At the vdW-DF2 level, the (10$\bar{1}$1) face of Ca$_2$BaP$_2$ (P$\bar{3}$m1) (10.8 Å thick film) shows a valence band maximum below the vacuum level of 3.6 eV.
According to HISS+SOC, the (11$\bar{2}$0) face of TlBaAs (P3m1) (6.9 Å thick film) has a valence band maximum below the vacuum level of 3.6 eV.
According to WC, the (010) face of PbCdAsP (Cc) (4.3 Å thick film) has a valence band maximum below the vacuum level of 5.2 eV.
According to r2SCAN, the (010) surface of CsKZnSn (Ama2) (12.3 Å film) has a valence band maximum below the vacuum level of 2.2 eV.
At the r2SCAN level, the (010) face of cation-ordered orthorhombic zinc titanium nitride (16.2 Å thick film) shows a valence band maximum below the vacuum level of 4.6 eV.
At the HSE06 level, iodine on the bromine site (next to 3 Mn) in a sheet of Mn$_2$PbBr$_6$ (1 in every 18 substituted) shows a valence band maximum below the vacuum level of 7.3 eV.
According to r²SCAN+SOC, the (010) face of SnBa$_5$S$_6$ (C2/m) (6.6 Å thick film) has a valence band maximum below the vacuum level of 2.9 eV.
At the PBEsol level, the (11-20) surface of Na4AgI5 (R-3m) (4.5 Å film) shows a valence band maximum below the vacuum level of 5.4 eV.
At the HSE06 level, the (11$\bar{2}$0) face of AlIn$_3$As$_2$Sb$_2$ (P3m1) (10.9 Å thick film) shows a valence band maximum below the vacuum level of 5.1 eV.
At the r2SCAN level, the (100) surface of KBiO2 (C2/c) (15.9 Å film) shows a valence band maximum below the vacuum level of 5.5 eV.
According to mTASK, the (001) surface of CsLiCl2 (P4/nmm) (9.4 Å film) has a valence band maximum below the vacuum level of 6.3 eV.
At the PBEsol+D3 level, a nanosheet of CdCl2-type cadmium bromide (2-layer) shows a valence band maximum below the vacuum level of 7.3 eV.
At the LAK level, the (010) surface of PbHfO3 (P21/m) (6.9 Å film) shows a valence band maximum below the vacuum level of 5.7 eV.
At the r2SCAN level, the (010) face of Ga$_4$N$_2$PAs (Cm) (3.5 Å thick film) shows a valence band maximum below the vacuum level of 5.6 eV.
At the HSEsol level, the (100) face of VCaAs$_2$O$_8$ (C2/m) (4.0 Å thick film) shows a valence band maximum below the vacuum level of 6.6 eV.
According to r2SCAN, the (010) surface of Cs2CaClI3 (Immm) (6.0 Å film) has a valence band maximum below the vacuum level of 6.0 eV.
According to LDA, the (010) face of Hg$_4$MgSeTe$_4$ (Imm2) (4.6 Å thick film) has a valence band maximum below the vacuum level of 5.4 eV.
According to PBEsol, the (010) face of Pb$_3$TeO$_4$I$_2$ (Amm2) (5.7 Å thick film) has a valence band maximum below the vacuum level of 6.3 eV.
According to rev-vdW-DF2, the (11$\bar{2}$0) face of GeHfO$_3$ (R3m) (11.5 Å thick film) has a valence band maximum below the vacuum level of 5.7 eV.
According to HSEsol, a nanosheet of HfNa$_2$I$_6$ has a valence band maximum below the vacuum level of 7.2 eV.
According to r2SCAN, the (11$\bar{2}$0) face of potassium hexafluoroosmate(V) (R$\bar{3}$) (3.8 Å thick film) has a valence band maximum below the vacuum level of 7.8 eV.
At the r²SCAN+D3(BJ) level, the (10$\bar{1}$0) face of silver aluminum sulfide (R$\bar{3}$m) (10.1 Å thick film) shows a valence band maximum below the vacuum level of 5.6 eV.
At the LDA level, the (100) face of SnSe$_3$ (P2$_1$/m) (11.1 Å thick film) shows a valence band maximum below the vacuum level of 4.9 eV.
At the r2SCAN level, the (100) surface of CaAl2Te4 (I422) (8.0 Å film) shows a valence band maximum below the vacuum level of 6.0 eV.
According to r2SCAN, the (010) surface of In4GaAs3Sb2 (Cm) (4.4 Å film) has a valence band maximum below the vacuum level of 5.2 eV.
According to optB88-vdW, the (11$\bar{2}$0) face of GaInAsSb (P3m1) (4.3 Å thick film) has a valence band maximum below the vacuum level of 5.2 eV.
According to HSE06, the (001) surface of PtBiS (P213) (12.6 Å film) has a valence band maximum below the vacuum level of 4.8 eV.
According to HSE06, the (100) face of Zr$_2$N$_2$O (I4/mmm) (10.0 Å thick film) has a valence band maximum below the vacuum level of 5.3 eV.
At the PBEsol level, the (110) surface of BaCaCdPAs (Cmc21) (12.7 Å film) shows a valence band maximum below the vacuum level of 3.0 eV.
At the r²SCAN+D3(BJ)+SOC level, a sheet of Bi2Sb2S3Te3 (Pm) (2 layers) shows a valence band maximum below the vacuum level of 5.2 eV.
At the HSE06 level, the (001) face of cadmium oxide (Pm$\bar{3}$n) (11.4 Å thick film) shows a valence band maximum below the vacuum level of 6.0 eV.
At the LDA level, the (010) face of Sn$_3$GeSi$_2$ (Cm) (H-capped slab of thickness 6.4 Å) shows a valence band maximum below the vacuum level of 4.7 eV.